Crystal	Case	Method	Remark	Distance of the Fermi level below the top of the valence band when as many holes are added to the undoped host's rigid bands [eV]	g(EF) of the undoped host in the rigid-band model at equal hole concentration [per eV per cm³]
N_S-doped HfS2 (P-3m1) at 5.56% site fraction, 1.7×10²¹ N/cm³	non-SOC calculation, bulk layered phase, ordered array of charge-neutral dopants, undoped lattice constants from r2SCAN+rVV10	r²SCAN on r²SCAN+rVV10 geometries	not checked against measurements	0.263	1e+22
GaAlAs2 (P-4m2) with Si on 1.56% of the As sites (3.4×10²⁰ cm⁻³)	ordered alloy, periodic array of neutral dopants, at the undoped r2SCAN lattice, no spin-orbit coupling	r2SCAN meta-GGA	not checked against measurements	0.122	4.7e+21